Calculated properties

Within HSE06+D3, a sheet of In2Ga2S3Se (Cm) (1 layer) is found to have an energy of cleavage of 0.2 J m⁻².
Na3H2I (Immm, no. 71) was studied in r2SCAN, where its directionally averaged hole effective mass (harmonic mean) equals 1.389 m₀.
Within PET-OMat-S (machine-learned potential), MAX-phase GaV2C (11-20) (film thickness 7.3 Å) is found to have a surface energy of 2.6 J m⁻².
A Sb-for-Cd substitution in CdNa6Ge2 (C2/m, no. 12) (1/4 substitution) was studied in PBEsol, where its substitution energy E_sub equals 0.1 eV.
Within SOGGA, In2SrP2 (11-20) (R-3m, no. 166) (film thickness 4.1 Å) is found to have a CBM depth below vacuum of 2.7 eV.
Within PET-OMat-S (machine-learned potential), Ga5AlPd2Ni8 (I4/mmm, no. 139) is found to have a ΔH_f of -0.4 eV atom⁻¹.
Within r²SCAN+D3(BJ), AuPO4 (C2/c, no. 15) is found to have a ΔH_f of -1.5 eV atom⁻¹.
Within r2SCAN, CoIr (10-11) (R-3m, no. 166) (film thickness 6.8 Å) (remark: doubtful: this method may have relaxed the cell to another structure than the given one) is found to have an average DOS within approximately ±0.2 eV of the Fermi level of 0.936 states/eV per atom, a spin polarization near the Fermi level of -19.22 % and a highest spin magnetic moment among all atomic sites of 2.180 Bohr magnetons.
Within LDA, a 2D form of CrPO5 (P4/n, no. 85) (2 layers thick) is found to have a CBM depth below vacuum of 6.1 eV.
SrSbO3 (R3, no. 146) was studied in PBEsol (remark: doubtful: the cell is unstable against strain in DFT), where its C11 equals 124.8 GPa, its C12 equals 168.6 GPa, its C13 equals 60.84 GPa, its C33 equals 125.3 GPa and its C44 equals 40.38 GPa.
Within M06-2X, an Au-for-Be substitution in β-BeH2O2 (1/8 substitution) is found to have a computed E_gap (HOMO-LUMO) of 5.338 eV, a net magnetic moment of the simulation cell (spin only) of 1 Bohr magnetons and a highest spin magnetic moment among all atomic sites of 0.575 Bohr magnetons.
Within PET-OMAD-S (machine-learned potential), CuSrBaGe (R3m, no. 160) is found to have a C11 of 64.65 GPa, a C12 of 4.93 GPa, a C13 of 0.11 GPa, a C33 of 0.05 GPa and a C44 of 0.00 GPa.